- Cs3YV2O8 [No. 164]: r2SCAN+rVV10 calculated smallest direct gap 3.89 eV
- Tl4AuBr3 [No. 217]: DFT-HSE06 calculated smallest direct gap 1.25 eV
- AuThN [I41/amd]: DFT-HSE06 calculated smallest direct gap 0.63 eV
- MgMnO3 [No. 161]: DFT-r2SCAN calculated smallest direct gap 1.43 eV
- BiFeO3 [No. 54]: DFT-HSE06 calculated smallest direct gap 3.42 eV, crystallographic density D_x 7.20 g cm⁻³; vs lab value: BiFeO3 (rhombohedral R3c): density 8.33 g/cm³ (powder, X-ray density, XRD Rietveld)
- Ba2PbCl6 [P31c]: DFT-HSE06 calculated smallest direct gap 4.82 eV
- Lu3TaO4N2 [No. 14]: DFT-HSE06 calculated smallest direct gap 3.97 eV, crystallographic density D_x 10.54 g cm⁻³
- Y2HgO2Cl4 [P21]: DFT-HSE06 calculated smallest direct gap 4.36 eV